We ran HISS on V_O near the interface of amorphous Al2O3 deposited on monolayer WSe2 (z = 2.1 Å into a-Al2O3 (z = 0 at interface 1), bonding neighbors: 3 Al) (remark: one site in one model; a metastable level in HSE06; the same calculation in HSE06 missed its lab check) and found that its +1/0 transition energy above the valence-band top of single-layer WSe2 is 1.49 eV.
We ran r²SCAN+rVV10 on an N vacancy with added F near the interface of h-BN on monolayer WSe2 (1.9 Å into the h-BN from interface 1) (remark: one site in one model; one charge is only metastable; includes a wider rearrangement of the stack; its depth differs with its charge; the same calculation in HSE06 missed its lab check) and found that its +2/0 transition energy above the valence-band top of single-layer WSe2 is -0.11 eV and its +1/0 transition energy above the valence-band top of single-layer WSe2 is -0.56 eV.